Within DFT-HSE06, Sc3Pt2 (space group P-3m1) is found to have a mean density of states in a window of roughly ±0.4 eV centred on EF of 0.442 states/eV per atom.